Computed values

Within PBEsol, hexagonal Nb12Al5SiC6 in P-62m is found to have a formation energy of -0.6 eV per atom. Within LDA, trigonal ZrP2O6F2 in P-3m1 (remark: doubtful: it includes the strain energy of another functional's geometry) is found to have a formation energy of -3.0 eV per atom. tetragonal Fe2Rh8Zn2SnPb3 in I4/mmm was studied in HSE06 (remark: doubtful: it includes the strain energy of another functional's geometry), where its formation energy equals -0.4 eV per atom. orthorhombic Mg5Pt6In in Immm was studied in r²SCAN+rVV10 (remark: doubtful: it includes the strain energy of another functional's geometry), where its formation energy equals -0.9 eV per atom. monoclinic Li2MgZrSeS3 in Pm was studied in PET-MAD-S 1.6 (machine-learned potential), where its formation energy equals -1.7 eV per atom. orthorhombic Ga2BN3 in Amm2 was studied in rev-vdW-DF2, where its formation energy equals -0.5 eV per atom. MgIn2SeSTe2 in P1 was studied in PBEsol, where its formation energy equals -0.6 eV per atom. hexagonal Mo4Co3 in P6/mmm was studied in r²SCAN+rVV10, where its formation energy equals 0.1 eV per atom. Within PET-OMat-S (machine-learned potential), rhombohedral Co4Ni2Al9 in R3 is found to have a formation energy of -0.5 eV per atom. Within PET-OMat-S (machine-learned potential), orthorhombic CuHgSI in Pna2_1 is found to have a formation energy of -0.3 eV per atom. Within SevenNet-0 (machine-learned potential), Sc3NiAu2 in P-3m1 is found to have a formation energy of -0.7 eV per atom. Within N12, rhombohedral HfZr2MoC4 in R3m (remark: doubtful: it includes the strain energy of another functional's geometry) is found to have a formation energy of -0.7 eV per atom.